Simulation summary

NbGaCs4Br12 in R-3m, no. 166 (-0.5% uniaxial strain parallel to [1-100]) was studied in PET-OMAD-S (machine-learned potential), where its cell volume per atom equals 33.9 Å³ per atom.
Al2PAs in R3m, no. 160 (constrained to the Ga2PAs lattice) was studied in GFN1-xTB (tight binding), where its lowest optical phonon frequency at Γ (imaginary shown as negative) equals 76.49 cm-1.
Within DFT-PBEsol, SnGeSi8C10 in R3m, no. 160 is found to have an E_form of -0.03 eV atom⁻¹.
Within PBE+D3, BiAlPAs in P3m1 is found to have a computed band-gap energy of 0.00 eV.
TiErC4 in Pmmm, no. 47 was studied in DFT-PBEsol, where its N(E) within ~0.2 eV of EF equals 0.895 states/eV per atom, its degree of spin polarisation around EF equals -69.83 % and its maximum local spin moment equals 2.353 μB.
LaScIn2O6 in P-6m2, no. 187 was studied in DFT (r2SCAN), where its cell volume per atom equals 14.7 Å³ per atom.
Within non-SCC DFTB (tight binding), high quartz (silica) is found to have a total-energy difference E − E_Cc of -2.97 meV/atom.
GaIn3P4 in P-43m, no. 215 was studied in DFT-PBE, where its lowest optical phonon frequency at Γ (imaginary shown as negative) equals 65.97 cm-1.
Co4Mn4CN in P4/mmm, no. 123 was studied in DFT-PBEsol, where its lattice constant a equals 3.685 Å, its lattice constant c equals 7.552 Å, its density ρ equals 7.797 g/cm³, its mean NN distance equals 1.999 Å, its minimum first-shell coordination distance d_min of Co equals 1.842 Å and its maximum first-shell bond length around cobalt equals 2.657 Å.
Within DFT (r2SCAN), Al4Pt3 in C2/m, no. 12 (remark: doubtful: it includes the strain energy of another functional's geometry) is found to have an E_form of -0.81 eV atom⁻¹.
Within DFT (r2SCAN), In3NAsSb in P3m1 (+1.6% biaxial strain in the (0001) plane) is found to have a N(E) within ~0.4 eV of EF of 0.121 states/eV per atom, a total energy per atom referenced to zero strain of 3.855 meV/atom and an average in-plane stress (tensile positive) of 1.494 GPa.
Within DFT (LDA), Si3H in P-3m1 (+1% biaxial strain in the (0001) plane) is found to have a cell volume per atom of 17.4 Å³ per atom.
CdZn2S3 in I-4m2 (+2% biaxial strain in the (001) plane) was studied in PET-OMat-S (machine-learned potential), where its cell volume per atom equals 22.4 Å³ per atom.
Within SevenNet-0 (machine-learned potential), ZrYbS2F2 in P4mm, no. 99 is found to have a cell volume per atom of 15.2 Å³ per atom.
Within DFT-PBEsol, Ga2In2PAs2Sb in Pmm2, no. 25 is found to have a computed band-gap energy of 0.00 eV.
Within DFT (r2SCAN), Nb2AsP in Imm2, no. 44 (remark: doubtful: the k-mesh, or the interpolation on it, may be too coarse) is found to have an avg. Fermi velocity vF of 3.338 10⁵ m/s.
LiFe3 in Pm-3m, no. 221 was studied in DFT-PBEsol, where its bulk modulus equals 147 GPa.
SnPbCs2I6 in P4/m, no. 83 was studied in SevenNet-l3i5 (machine-learned potential), where its isotropic shear modulus μ (Hill approximation) equals 5.33 GPa, its Hill-averaged Young's modulus equals 13.98 GPa, its C11 equals 14.76 GPa, its C12 equals 9.33 GPa, its C13 equals 8.88 GPa and its C33 equals 33.12 GPa.
Within PET-MAD-S 1.6+D3(BJ) (machine-learned potential), Zn2Cd4S5Te in P3m1, no. 156 is found to have a cell volume per atom of 24.4 Å³ per atom.
Within PET-OMat-S (machine-learned potential), Cd2GeSiO6 in R3, no. 146 (+0.8% uniaxial strain parallel to [0001]) is found to have a cell volume per atom of 11.4 Å³ per atom.
TaMoO4 in Cmmm was studied in revTPSS (remark: doubtful: it includes the strain energy of another functional's geometry), where its E_form equals -2.13 eV atom⁻¹.
Ho2O2Te (holmium oxytelluride) in P-3m1, no. 164 (constrained to the Ho2O2Se lattice) was studied in DFT-PBEsol, where its mean NN distance equals 2.341 Å and its average nearest-neighbor distance at the 6-coordinate Te site equals 3.000 Å.
Within PBE+D3(BJ), HfSnS4 in P-3m1, no. 164 (constrained to the SnPtS4 lattice) (remark: without LO-TO splitting) is found to have a highest Γ-point phonon frequency of 367 cm-1.
Sn2GePb2 in R3m, no. 160 was studied in DFT-PBE, where its N(E) within ~0.2 eV of EF equals 0.211 states/eV per atom.